Cr<sub>3</sub>ReFe<sub>2</sub>Al<sub>2</sub> intermetallic (space group Fmmm) by SevenNet-0 (machine-learned potential) (remark: doubtful: the cell and its end members may not have kept one structure) → energy of mixing from Cr2FeAl and Re2FeAl in the Pmmm structure -81.24 meV/atom